Cd1 Cu2 Ge1 S3 Te1 (Cm) by DFT-r2SCAN → frequency of the strongest IR mode 329 cm^-1, intensity of the strongest infrared line 331 km/mol, total IR intensity 1714 km/mol, maximum polar LO phonon wavenumber 365 cm^-1
HgBeTe2 (I-42d) by r2SCAN+rVV10 → formation enthalpy -0.30 eV/atom
Cu2 O8 Ru3 (C2/m) by DFT-r2SCAN (remark: without LO-TO splitting) → maximum zone-center phonon frequency (no LO-TO splitting) 720 cm^-1
Dion–Jacobson CsBa<sub>2</sub>Nb<sub>3</sub>O<sub>10</sub>, holes in the valence band by r2SCAN+SOC → thermoelectric power at 600 K and a carrier density of 1e+18 cm⁻³ 718 μV/K, thermoelectric power at 600 K and a carrier density of 1e+19 cm⁻³ 520 μV/K, thermoelectric power at 600 K and a carrier density of 1e+20 cm⁻³ 325 μV/K, thermoelectric power at 600 K and a carrier density of 1e+21 cm⁻³ 154 μV/K